DFT results

[HSE06] Ti2NbAl3 [Cmmm], neutral aluminum-on-niobium antisite defect (Al_Nb), calculated in a cell of 36 atoms: density of states within about 0.4 eV of the Fermi energy = 0.456 states/eV per atom